Computed values

LDA predicts that Cs2Li4BiSb (Pmm2, no. 25) (remark: doubtful: it includes the strain energy of another functional's geometry) has an enthalpy of mixing ΔH_mix from the Pmmn end members CsLi2Sb and CsLi2Bi of 0.787 meV per atom.